* (111) surface of silicon with every outermost atom terminated by a single hydrogen atom, etch step (*Si)GeHCl2 + HF(g) + H2O(g) → *SiH + GeHCl2F(g) + H2O(g) (HF breaking the last Ge-Si back bond, with H2O as the proton's relay), periodic slab with a lateral area of 1.15 nm²: transition-state theory on r2SCAN+rVV10 (remark: this method missed its lab check on barriers) log10 of the rate constant in s⁻¹ for reaction from the adsorbed state at 25 °C -22.1, log10 of the rate constant in s⁻¹ for reaction from the adsorbed state at 250 °C -8.0, log10 of the rate constant in s⁻¹ for reaction from the adsorbed state at 600 °C -0.5
* amorphous SiO$_{2}$ surface with an OH density of 4.1 nm⁻², etch step (*O)SiF3 + HF(g) + HF(g) → *OH + HF(g) + SiF4(g) (HF breaking the last Si-O back bond, with a second HF as the proton's relay; once the site has reacted with 2 HF), initial bond lengths at one Si site: Si–F 1.56, 1.57, 1.57 Å, Si–O 1.60 Å, cell area 1.45 nm²: transition-state theory on ωB97M-V//r2SCAN+rVV10 with a CCSD(T) cluster correction (remark: r2SCAN+rVV10 missed its lab check on barriers; a higher saddle may lie on the way; one patch of a glass that a learned potential made; one site of one small amorphous model; the products lie above the transition state; the surface is metastable, as it has a lower form) log10 of the rate constant (s⁻¹) from the adsorbed state at 25 °C -6.3, log10 of the rate constant (s⁻¹) from the adsorbed state at 250 °C 1.1, log10 of the rate constant (s⁻¹) from the adsorbed state at 600 °C 4.9
* clean Ge-terminated Si(001)-(2×1), reaction Si (adatom) + Ge (top layer) → Si (top layer) + Ge (adatom) (an adatom's exchange into the top layer), 2.36 nm² slab cell: transition-state theory on r2SCAN+rVV10 (remark: not checked against measurements) common logarithm of the reaction rate constant over the barrier (s⁻¹) at T = 400 °C 5.9, common logarithm of the reaction rate constant over the barrier (s⁻¹) at T = 600 °C 7.6, common logarithm of the reaction rate constant over the barrier (s⁻¹) at T = 800 °C 8.6, common logarithm of the reaction rate constant over the barrier (s⁻¹) at T = 1000 °C 9.3
* clean 2×1-reconstructed Si(001) surface with one Sb atom at the nearest like surface site to which the reaction site is not bonded, reaction SiH2Cl2(g) → SiHCl2* + H* (dissociative adsorption) at the two atoms of one dimer (bare Si and bare Si), 2.36 nm² slab cell: transition-state theory on rev-vdW-DF2//r2SCAN+rVV10 (remark: r2SCAN+rVV10 missed its lab check on barriers) log10 of the rate constant in s⁻¹ from the adsorbed state at 800 °C 10.9, log10 of the rate constant in s⁻¹ from the adsorbed state at 1000 °C 11.1
* aminated monoclinic HfO2(001), with 3.8 bridging NH2 and 3.8 bridging OH per nm², reaction N-H* + MoO2Cl2 → N-MoO2Cl* + HCl (first ligand exchange), 1.06 nm² cell: transition-state theory on ωB97M-V//r2SCAN+rVV10 (remark: r2SCAN+rVV10 missed its lab check on barriers; a higher saddle may lie on the way; a lower path may exist; the products lie above the transition state) log10 of the rate constant in s⁻¹ from the adsorbed state at 100 °C -7.9, log10 of the rate constant in s⁻¹ from the adsorbed state at 200 °C -3.4, log10 of the rate constant in s⁻¹ from the adsorbed state at 300 °C -0.4, log10 of the rate constant in s⁻¹ from the adsorbed state at 400 °C 1.7
* H-covered 4H-SiC(11-20), reaction SiH2(g) + H* → SiH3* (insertion in a surface bond) at a surface Si atom, 1.07 nm² slab cell: transition-state theory on ωB97M-V//r2SCAN+rVV10 with a CCSD(T) cluster correction (remark: not checked against measurements) log10 of the rate constant in s⁻¹ from the adsorbed state at 1100 °C 12.2, log10 of the rate constant in s⁻¹ from the adsorbed state at 1350 °C 12.3, log10 of the rate constant in s⁻¹ from the adsorbed state at 1600 °C 12.4
* hydroxyl-covered α-Al$_{2}$O$_{3}$(0001) surface bearing 15.3 bridging OH groups nm⁻², reaction O-H* + O-GaEt2* → (O)2GaEt* + C2H6 (later ligand exchange; following O-H* + GaEt3 → O-GaEt2* + C2H6; the grafted Ga is bonded to one O and one OH of the surface), 1.37 nm² slab cell: transition-state theory on RPBE//r2SCAN+rVV10 (remark: r2SCAN+rVV10 missed its lab check on barriers) common logarithm of the reaction rate constant over the barrier (s⁻¹) at T = 100 °C 0.4, common logarithm of the reaction rate constant over the barrier (s⁻¹) at T = 200 °C 3.0, common logarithm of the reaction rate constant over the barrier (s⁻¹) at T = 300 °C 4.7, common logarithm of the reaction rate constant over the barrier (s⁻¹) at T = 400 °C 5.9
* Ge(111), with one H on each top Ge atom, reaction Ge-H* + MoO2Cl2 → Ge-MoO2Cl* + HCl (ligand exchange on a hydrogen-ended surface), 1.25 nm² cell: transition-state theory on HSE06-D3(BJ)//r2SCAN+rVV10 with a ωB97M-V cluster correction (remark: not checked against measurements) log10 of the rate constant in s⁻¹ from the adsorbed state at 300 °C 1.5, log10 of the rate constant in s⁻¹ from the adsorbed state at 400 °C 3.1